non-crystalline SiO₂ carrying 4.1 fluorine atoms per nm² of surface, C atom (bonded to 2 H, N and C; C-N 1.46 Å, C-C 1.52 Å; one of 7 alike) of intact adsorbed Hf(NEt2)4, coverage 0.69 per nm² by r2SCAN ΔSCF on r2SCAN+rVV10 geometries (remark: not checked against measurements; one small patch, and a learned potential made the glass; the surface is metastable, as it has a lower form) → core-level C 1s binding-energy shift (relative to C bonded to 2 H, N and C in gaseous Hf(NEt2)4, a mean over 8 such atoms) 0.47 eV, initial-state part of the C 1s shift (relative to C bonded to 2 H, N and C in gaseous Hf(NEt2)4, a mean over 8 such atoms) 1.01 eV, final-state (screening) part of the C 1s shift (relative to C bonded to 2 H, N and C in gaseous Hf(NEt2)4, a mean over 8 such atoms) -0.54 eV
clean amorphous Al₂O₃ surface, C atom (in C2H5S; bonded to 2 H, C and S) of reacted EtSH (split into C2H5S (on Al) and H (on O)), coverage 0.90 per nm² by HSE06 ΔSCF on r2SCAN+rVV10 geometries (remark: not checked against measurements; one small patch, and a learned potential made the glass; other products may be lower) → core-level binding-energy shift of C 1s with respect to C bonded to 2 H, C and S in EtSH vapor -1.20 eV